Computed values

Compound	Space group	Method	E_form [eV per atom]
Cd2SnSiP4	I-4	DFT-PBEsol	-0.15